First-principles data

Calculations on tetragonal LaLuScCd3 (I4/mmm) with HISS yield an average volume per atom of 25.7 Å^3/atom.

With PET-MAD-S 1.6 (machine-learned potential), we obtain for tetragonal Cs4CuAg3Po4 (I-42m) an average volume per atom of 37.1 Å^3/atom.